Computed values

At the r2SCAN + a Boltzmann size-effect model level, ZnRh (space group Pm-3m, No. 221) ((111) single crystal, transport along [10-1], fully diffuse surface scattering (p = 0)) (remark: not checked against measurements; its bulk resistivity comes from a calculation that missed its lab check) shows an electrical resistivity as a 5 nm thin film at 295 K of 10.6 μΩ-cm, an electrical resistivity as a 10 nm thin film at 295 K of 7.71 μΩ-cm and an electrical resistivity as a 20 nm thin film at 295 K of 6.08 μΩ-cm.

At the RPBE + a Boltzmann size-effect model level, Ni2SrGe (space group P63/mmc, No. 194) (monocrystalline, zero surface specularity, mean over crystallographic orientations) (remark: not checked against measurements; its bulk resistivity comes from a calculation that missed its lab check) shows an electrical resistivity as a 5 nm thin film at 295 K of 74.3 μΩ-cm, an electrical resistivity as a 10 nm thin film at 295 K of 54.2 μΩ-cm, an electrical resistivity as a 20 nm thin film at 295 K of 43.5 μΩ-cm and an electrical resistivity as a 50 nm thin film at 295 K of 37.4 μΩ-cm.

At the RPBE + a Boltzmann size-effect model level, Au2Be (space group I4/mmm) (averaged over orientations, single crystal with fully diffuse surfaces) (remark: not checked against measurements; its bulk resistivity comes from a calculation that missed its lab check) shows an electrical resistivity as a 5 nm thin film at 295 K of 17.7 μΩ-cm, an electrical resistivity as a 10 nm thin film at 295 K of 13.4 μΩ-cm, an electrical resistivity as a 20 nm thin film at 295 K of 11.2 μΩ-cm and an electrical resistivity as a 50 nm thin film at 295 K of 9.90 μΩ-cm.

According to RPBE + a Boltzmann size-effect model, fluorite-type PtGa2 (space group Fm-3m) (averaged over orientations, single crystal with fully diffuse surfaces) (remark: not checked against measurements; its bulk resistivity comes from a calculation that missed its lab check) has an electrical resistivity as a 5 nm thin film at 295 K of 21.8 μΩ-cm, an electrical resistivity as a 10 nm thin film at 295 K of 17.7 μΩ-cm, an electrical resistivity as a 20 nm thin film at 295 K of 15.6 μΩ-cm and an electrical resistivity as a 50 nm thin film at 295 K of 14.4 μΩ-cm.

At the r2SCAN + a Boltzmann size-effect model level, cubic Laves phase Be2Cu ((001) single crystal, transport along [110], fully diffuse surface scattering (p = 0)) (remark: not checked against measurements; its bulk resistivity comes from a calculation that missed its lab check) shows an electrical resistivity as a 5 nm thin film at 295 K of 17.2 μΩ-cm, an electrical resistivity as a 10 nm thin film at 295 K of 11.4 μΩ-cm and an electrical resistivity as a 20 nm thin film at 295 K of 8.19 μΩ-cm.

At the r2SCAN + a Boltzmann size-effect model level, Cu2ScAl (space group Fm-3m) ((110) top surface, current in that plane and perpendicular to [1-10], single crystal with fully diffuse surfaces) (remark: not checked against measurements; its bulk resistivity comes from a calculation that missed its lab check) shows an electrical resistivity as a 5 nm thin film at 295 K of 19.6 μΩ-cm, an electrical resistivity as a 10 nm thin film at 295 K of 16.6 μΩ-cm and an electrical resistivity as a 20 nm thin film at 295 K of 15.0 μΩ-cm.

According to r2SCAN + a Boltzmann size-effect model, CuAu-type InMg (monocrystalline, zero surface specularity, mean over crystallographic orientations) (remark: not checked against measurements; its bulk resistivity comes from a calculation that missed its lab check) has an electrical resistivity as a 5 nm thin film at 295 K of 13.5 μΩ-cm, an electrical resistivity as a 10 nm thin film at 295 K of 9.57 μΩ-cm, an electrical resistivity as a 20 nm thin film at 295 K of 7.43 μΩ-cm and an electrical resistivity as a 50 nm thin film at 295 K of 6.12 μΩ-cm.

At the r2SCAN + a Boltzmann size-effect model level, AlTi3C2 MAX phase (monocrystalline, zero surface specularity, mean over crystallographic orientations) (remark: not checked against measurements; its bulk resistivity comes from a calculation that missed its lab check) shows an electrical resistivity as a 5 nm thin film at 295 K of 64.4 μΩ-cm, an electrical resistivity as a 10 nm thin film at 295 K of 47.8 μΩ-cm, an electrical resistivity as a 20 nm thin film at 295 K of 38.7 μΩ-cm and an electrical resistivity as a 50 nm thin film at 295 K of 33.2 μΩ-cm.

According to r2SCAN + a Boltzmann size-effect model, ScRuSi (space group Pnma) ((110) top surface, current along [001], single crystal with fully diffuse surfaces) (remark: not checked against measurements; its bulk resistivity comes from a calculation that missed its lab check) has an electrical resistivity as a 5 nm thin film at 295 K of 80.5 μΩ-cm, an electrical resistivity as a 10 nm thin film at 295 K of 74.3 μΩ-cm and an electrical resistivity as a 20 nm thin film at 295 K of 71.4 μΩ-cm.

According to r2SCAN + a Boltzmann size-effect model, CuBe (space group Pm-3m) ((110) top surface, current in that plane and perpendicular to [001], single crystal with fully diffuse surfaces) (remark: not checked against measurements; its bulk resistivity comes from a calculation that missed its lab check) has an electrical resistivity as a 5 nm thin film at 295 K of 9.34 μΩ-cm, an electrical resistivity as a 10 nm thin film at 295 K of 6.88 μΩ-cm and an electrical resistivity as a 20 nm thin film at 295 K of 5.39 μΩ-cm.

At the PBEsol + a Boltzmann size-effect model level, SnAuCu (space group I4/mmm, No. 139) (monocrystalline, zero surface specularity, mean over crystallographic orientations) (remark: not checked against measurements; its bulk resistivity comes from a calculation that missed its lab check) shows an electrical resistivity as a 5 nm thin film at 295 K of 21.9 μΩ-cm, an electrical resistivity as a 10 nm thin film at 295 K of 16.5 μΩ-cm, an electrical resistivity as a 20 nm thin film at 295 K of 13.5 μΩ-cm and an electrical resistivity as a 50 nm thin film at 295 K of 11.8 μΩ-cm.

According to r2SCAN + a Boltzmann size-effect model, InCu4Ca (space group F-43m, No. 216) ((111) single crystal, transport along [10-1], fully diffuse surface scattering (p = 0)) (remark: not checked against measurements; its bulk resistivity comes from a calculation that missed its lab check) has an electrical resistivity as a 5 nm thin film at 295 K of 27.2 μΩ-cm, an electrical resistivity as a 10 nm thin film at 295 K of 20.6 μΩ-cm and an electrical resistivity as a 20 nm thin film at 295 K of 17.3 μΩ-cm.

According to r2SCAN + a Boltzmann size-effect model, CrB-type HfAl (space group Cmcm) ((011) top surface, current in that plane and perpendicular to [100], single crystal with fully diffuse surfaces) (remark: not checked against measurements; its bulk resistivity comes from a calculation that missed its lab check) has an electrical resistivity as a 5 nm thin film at 295 K of 61.4 μΩ-cm, an electrical resistivity as a 10 nm thin film at 295 K of 52.2 μΩ-cm and an electrical resistivity as a 20 nm thin film at 295 K of 47.4 μΩ-cm.

According to r2SCAN + a Boltzmann size-effect model, ZrSi2-type HfSi2 ((010) single crystal, transport along [001], fully diffuse surface scattering (p = 0)) (remark: not checked against measurements; its bulk resistivity comes from a calculation that missed its lab check) has an electrical resistivity as a 5 nm thin film at 295 K of 20.4 μΩ-cm, an electrical resistivity as a 10 nm thin film at 295 K of 16.2 μΩ-cm and an electrical resistivity as a 20 nm thin film at 295 K of 13.9 μΩ-cm.

According to RPBE + a Boltzmann size-effect model, δ′-Al3Li (space group Pm-3m) (averaged over orientations, single crystal with fully diffuse surfaces) (remark: not checked against measurements; its bulk resistivity comes from a calculation that missed its lab check) has an electrical resistivity as a 5 nm thin film at 295 K of 12.4 μΩ-cm, an electrical resistivity as a 10 nm thin film at 295 K of 8.93 μΩ-cm, an electrical resistivity as a 20 nm thin film at 295 K of 6.99 μΩ-cm and an electrical resistivity as a 50 nm thin film at 295 K of 5.77 μΩ-cm.

At the r2SCAN + a Boltzmann size-effect model level, L10 GaTi (single-crystalline, (100) top surface, in-plane current with I ⟂ [010], specularity parameter p = 0 at all surfaces) (remark: not checked against measurements; its bulk resistivity comes from a calculation that missed its lab check) shows an electrical resistivity as a 5 nm thin film at 295 K of 38.6 μΩ-cm, an electrical resistivity as a 10 nm thin film at 295 K of 31.7 μΩ-cm and an electrical resistivity as a 20 nm thin film at 295 K of 28.0 μΩ-cm.